Computed values

YZrFeAl3 in R3m
functional: PBEsol
bulk modulus K: 102 GPa

intermetallic BaAuIn in P-6m2
functional: PBEsol
bulk modulus K: 42 GPa

As1 In3 P1 Sb1 in P3m1
functional: PET-OMAD-S (machine-learned potential)
bulk modulus K: 52 GPa

TlCdInCl6 (thallium cadmium indium chloride) in P312
functional: PET-MAD-S 1.6 (machine-learned potential)
bulk modulus K: 19 GPa

Ag2 Ge1 O1 Te2 in Cmc21
functional: PBEsol
bulk modulus K: 34 GPa

Ta2W2MoN5 (tantalum tungsten molybdenum nitride) in P3m1
functional: PET-OMat-S (machine-learned potential)
bulk modulus K: 344 GPa

ZrPt2 in I4/mmm
functional: PBEsol
bulk modulus K: 206 GPa

Al1 Ge1 Si1 Ti2 in Imm2
functional: HSE06
bulk modulus K: 140 GPa

Y3PtZn3Si2 (yttrium platinum zinc silicide) in P-62m
functional: PET-OMat-S (machine-learned potential)
bulk modulus K: 89 GPa

BaCuAs (barium copper arsenide) in P-6m2
functional: PBEsol
bulk modulus K: 59 GPa

Cu3 S1 Se3 V1 in R3m
functional: PBEsol
bulk modulus K: 44 GPa

Be2Cd2HgTe5 in R3m
functional: PBEsol
bulk modulus K: 46 GPa

Cd4 S4 Se1 Zn1 in R3m
functional: PBEsol
bulk modulus K: 62 GPa

As4 Br1 I3 Se4 in Cm
functional: HSE06+D3(BJ)
bulk modulus K: 24 GPa

Y6Zn4InGa in C2/m
functional: PBEsol
bulk modulus K: 68 GPa

NiGaAs (nickel gallium arsenide) in F-43m
functional: MACE-MPA-0 (machine-learned potential)
bulk modulus K: 102 GPa